Simulation summary

When the (110) surface plane of Ag2Ga2Te3S [#5] (S termination above Ga and, on the other side, Ag termination above Te) is calculated with r²SCAN+rVV10, the avg. surface energy γs is 0.46 J/m^2 and the average isotropic surface stress (positive = tensile) is -0.1 N/m.

We ran r2SCAN on the (10-11) surface of HfNbC2 [R-3m] (ending in Hf over C and, on the other side, ending in C over Nb) and found that its avg. surface energy γs is 3.34 J/m^2 and its average isotropic surface stress (positive = tensile) is 0.7 N/m.